DFT results

| Compound | System | Method | Remark | Solution energy (taking up bixbyite Sc2O3 and giving off monoclinic ZrO2) [eV per Sc] | Change on doping in the vacuum-level step (face near the dopants minus far face) [eV] |
|---|---|---|---|---|---|
| vacuum-separated ZrO₂ (101) slab containing 6 cation planes and constructed from the tetragonal structure (space group P42/nmc) | indexed using lattice constants 3.6 × 3.6 × 5.2 Å, uncoated, 1 V_O and 2 Zr-site Sc per lateral cell of 45 Å², dopants confined to the second cation plane from the top | r2SCAN+rVV10 | not checked against measurements; the doped film is only metastable | 0.047 | -0.92 |